LDA gives CrScAs₂(11-20) surface (space group R-3m, No. 166) (5.6-Å-thick slab) a magnetic moment of 0.73 Bohr magnetons per atom.

SevenNet-l3i5 (machine-learned potential) gives ThOsSi3 (space group I4mm) a ΔE_f of -0.67 eV atom⁻¹.

PBEsol gives Pt₄Ta(100) surface (space group I4/m, No. 87) (12.5-Å-thick slab) a WF of 5.20 eV.

WC gives a neutral Ni monovacancy (11-fold site) in Ni₄PdLa (space group Cmmm, No. 65) (36-atom simulation cell, with respect to the elemental phases) (remark: doubtful: it includes the strain energy of another functional's geometry) a defect formation energy of 1.11 eV.

HSE06 predicts that Sc₆Te₂Se(010) surface (space group C2/m, No. 12) (5.7-Å-thick slab) has a computed VBM–CBM gap of 0.00 eV.

TM gives the neutral N interstitial in monoclinic V₆C₅ (space group C2/m, No. 12) (33-atom cell, V-rich growth conditions) (remark: doubtful: it includes the strain energy of another functional's geometry) a defect formation energy of -0.34 eV.

PBEsol gives the (100) surface of ZrCo2P2 (space group I4/mmm) (7.3 Å film) an E_surf of 2.19 J/m^2.

PBEsol gives a (0001) slab of NiPd₃ (about 9 Å thick, with cobalt in place of the outermost palladium) a WF of 4.93 eV.

r2SCAN predicts that Sn₃CdTe₄ (space group P4/mmm, No. 123) has a unit-cell edge length a of 4.450 Å, a lattice parameter c of 12.59 Å, a volumetric mass density of 6.519 g/cm³, an avg. NN distance r_NN of 3.107 Å and a minimum atomic pair distance r_min of 3.085 Å.

revTPSS gives the (100) surface of Ag2SiSe3 (space group Cmc21) (12.0 Å film) an ionization potential of 5.42 eV.

r²SCAN+D3(BJ)-ATM gives the (100) surface of BaCuGa3 (space group I4mm) (8.8 Å film) an E_surf of 0.97 J/m^2.

r2SCAN gives B2 RuV a density of electronic states g(E) within roughly 0.4 eV on either side of the Fermi level of 1.547 states/eV per atom.